{"compound": "Rh", "space_group": "Fm-3m", "system": "free-standing 0.88 nm thick (111) film, 4 atomic layers", "method": "r2SCAN", "remark": "this method missed its lab check on elements' work functions", "work function [eV]": 5.12}
{"compound": "OH/H-terminated AlN(10-10) (one OH on each surface Al, one H on each surface N)", "system": "band of the Al-O stretch of OH bonded to Al (one mode per cell), 0.9 nm² surface cell", "method": "PBEsol", "remark": "not checked against measurements", "infrared intensity (per cell, field normal to the surface) [km/mol]": 290}
{"compound": "gaseous Sc(OMe)", "system": "name: methoxoscandium", "method": "B2GP-PLYP-D3(BJ)//ωB97X-D3(BJ)", "remark": "not checked against measurements; spin-contaminated", "adiabatic ionization energy [eV]": 6.26, "vertical electron affinity [eV]": 0.12, "adiabatic electron affinity [eV]": 0.32}
{"compound": "reaction 5/3 Al(C2H5)3(g) + 1/2 [CoCl2]2(g) → CoAl(s) + 2/3 AlCl3(g) + 5 C2H4(g) + 5/2 H2(g)", "method": "r2SCAN+rVV10//rev-vdW-DF2", "remark": "this method missed its lab check, putting depositions too far uphill", "electronic reaction energy [eV]": 1.59, "reaction free energy with each gas at 1 bar (200 °C) [eV]": -2.55, "reaction free energy with each gas at 1 bar (300 °C) [eV]": -3.27, "reaction free energy with each gas at 1 bar (400 °C) [eV]": -3.98}